Calculated properties

crystal; theory; remark; Ti-C separation at the saddle point for the dissociating bond [Å]; net QTAIM charge on the adsorbate in the transition state [e]; zero-point energy contribution to the forward activation barrier [eV]
the reaction Ti(CH3)2(Cp)* → Ti(CH3)2* + (Cp)* on N/Ti-terminated TiN(100); rev-vdW-DF2; the saddle has no imaginary mode on a rigid slab; 3.06; -0.24; -0.12